Computed values

Task: estimate the r2SCAN+U result for FeRhO3 (space group R3c).
Answer: D_calc 6.61 g/cm3 and E_compound − E_competing phases 3 meV per atom

Q: What does optB86b-vdW give for Cu2GeSb2S6 (space group Cm)?
A: The D_calc is 4.03 g/cm3 and the E_compound − E_competing phases is 72 meV per atom.

Q: What does r²SCAN give for MnNiAl2 (space group P4/mmm)?
A: The D_calc is 5.45 g/cm3, the E_compound − E_competing phases is 10 meV per atom and the N(EF) is 0.45 per eV per atom.

Task: estimate the r²SCAN result for Sc2Ga3N5 (space group P3m1).
Answer: D_calc 5.37 g/cm3, E_compound − E_competing phases 34 meV per atom, cohesive energy Ec 5.28 eV/atom and N(EF) 0.06 per eV per atom

Task: estimate the r²SCAN result for Mn2VGa (space group Fm-3m).
Answer: D_calc 6.91 g/cm3, E_compound − E_competing phases -42 meV per atom, cohesive energy Ec 3.80 eV/atom and N(EF) 0.49 per eV per atom

Q: What does r²SCAN give for BaLaNbO5 (space group P1)?
A: The D_calc is 6.10 g/cm3, the E_compound − E_competing phases is 67 meV per atom and the cohesive energy Ec is 6.63 eV/atom.

Task: estimate the r²SCAN result for LiSiBO4 (space group Pc).
Answer: D_calc 2.77 g/cm3, E_compound − E_competing phases -4 meV per atom and cohesive energy Ec 6.17 eV/atom

Q: What does r²SCAN give for HgSnAs2 (space group Pmma)?
A: The D_calc is 6.76 g/cm3, the cohesive energy Ec is 2.32 eV/atom and the N(EF) is 0.184 per eV per atom.

Task: estimate the r²SCAN result for Nb2Mo2Mn8InAlSn2 (space group P4/mmm).
Answer: D_calc 7.77 g/cm3, E_compound − E_competing phases 61 meV per atom, cohesive energy Ec 3.97 eV/atom and N(EF) 0.45 per eV per atom

Q: What does r²SCAN give for CaIrO3F (space group Pc)?
A: The D_calc is 6.38 g/cm3, the E_compound − E_competing phases is 141 meV per atom and the cohesive energy Ec is 5.08 eV/atom.

Q: What does r²SCAN give for ScSn (space group I41/amd) (spin-paired calculation)?
A: The D_calc is 6.00 g/cm3, the cohesive energy Ec is 4.34 eV/atom and the N(EF) is 0.271 per eV per atom.

Q: What does r²SCAN give for V6RuTl (space group Pm-3)?
A: The D_calc is 8.90 g/cm3, the E_compound − E_competing phases is 208 meV per atom, the cohesive energy Ec is 4.54 eV/atom and the N(EF) is 0.98 per eV per atom.

Q: What does r²SCAN give for CuGa3O6 (space group P-31m)?
A: The D_calc is 5.98 g/cm3, the E_compound − E_competing phases is 232 meV per atom and the cohesive energy Ec is 4.44 eV/atom.

Q: What does r2SCAN+rVV10 give for CuAu5Se3 (space group Pnma)?
A: The D_calc is 11.13 g/cm3, the E_compound − E_competing phases is 35 meV per atom and the cohesive energy Ec is 3.52 eV/atom.

Task: estimate the r²SCAN result for Y2MoN4 (space group Imma).
Answer: D_calc 5.42 g/cm3, E_compound − E_competing phases 72 meV per atom and cohesive energy Ec 6.00 eV/atom

Task: estimate the r2SCAN+rVV10 result for HfO2 (space group Pnma).
Answer: D_calc 10.17 g/cm3 and cohesive energy Ec 7.96 eV/atom
Measurements on HfO2 (phase not stated) find a density of 10.108 g/cm³ (X-ray diffraction) and a cohesive energy of 7.815 eV per atom (heats of formation).

Q: What does r2SCAN+rVV10 give for MgTe (space group P4/nmm) (spin-paired calculation)?
A: The D_calc is 4.01 g/cm3 and the cohesive energy Ec is 3.09 eV/atom.
In experiments on MgTe (phase not stated), the cohesive energy is 2.86 eV per atom (heats of formation). In experiments on MgTe (wurtzite, P63mc), the density is 3.85 g/cm³.

Task: estimate the r2SCAN+rVV10 result for ZnAl2TiS6 (space group P2/m) (spin-paired calculation).
Answer: D_calc 3.25 g/cm3 and cohesive energy Ec 4.54 eV/atom

Task: estimate the r²SCAN result for NiSnSb2 (space group Immm).
Answer: D_calc 7.32 g/cm3, E_compound − E_competing phases 39 meV per atom, cohesive energy Ec 3.36 eV/atom and N(EF) 0.36 per eV per atom

Task: estimate the r²SCAN result for Au2ScRuO6 (space group Imma).
Answer: D_calc 8.52 g/cm3, E_compound − E_competing phases 55 meV per atom, cohesive energy Ec 4.76 eV/atom and N(EF) 0.27 per eV per atom

Q: What does r2SCAN+rVV10 give for Sn3Se7 (space group P-3m1)?
A: The D_calc is 5.67 g/cm3, the E_compound − E_competing phases is 125 meV per atom, the cohesive energy Ec is 3.20 eV/atom and the N(EF) is 0.35 per eV per atom.

Q: What does r2SCAN+rVV10 give for SiOS (space group I212121)?
A: The D_calc is 2.34 g/cm3, the E_compound − E_competing phases is 109 meV per atom and the cohesive energy Ec is 5.38 eV/atom.

Task: estimate the r²SCAN result for CaPd5C3 (space group P21/c).
Answer: D_calc 7.91 g/cm3, E_compound − E_competing phases 95 meV per atom, cohesive energy Ec 5.21 eV/atom and N(EF) 0.65 per eV per atom

Q: What does r²SCAN give for Ga5TiO4 (space group C2/m)?
A: The D_calc is 5.29 g/cm3, the E_compound − E_competing phases is 53 meV per atom, the cohesive energy Ec is 4.68 eV/atom and the N(EF) is 0.11 per eV per atom.